Simulation summary

Calculations on ZrTiNi2Ge2 (R3m, rhombohedral) with r2SCAN+rVV10 yield a hole mass (harmonic mean over directions) of 0.667 m_e. With r2SCAN+D3(BJ)-ATM, we obtain for a 2D slab of W2Mo3Se10 a theoretical widest gap near the Fermi level of 1.548 eV and a theoretical gap between filled and empty levels of 1.548 eV.